Simulation summary

Compound  Symmetry  Theory  Remark  Result
Zn2Ga2Sn2BiSb5  C2, no. 5  GAM  -  formation energy from the elements -0.02 eV per atom
LiHfRhSi  F-43m, no. 216  PBEsol  -  min. optical phonon freq. at Γ (imag. as negative) 195.5 1/cm; average ε_∞ 16.43; static refractive index n(0) averaged over directions 4.053; Δn (n_e − n_o) 0.000
BaTa2O6  P-31m, no. 162  LDA  doubtful: it includes the strain energy of another functional's geometry  formation energy from the elements -3.32 eV per atom
Zn2Si2P3Sb  C2, no. 5  PBEsol  -  min. optical phonon freq. at Γ (imag. as negative) 81.52 1/cm